an In vacancy near the interface of amorphous Al2O3 on bixbyite In2O3(001), 3.7 Å into the bixbyite In2O3 from interface 1 by r²SCAN (remark: one site in one model; shallow levels aren't counted) => stable defect charge at EF = 0, with EF measured from the VBM of bixbyite In2O3 0.00 e, charge state of lowest formation energy with EF at the CBM of In2O3 in the bixbyite structure -3 e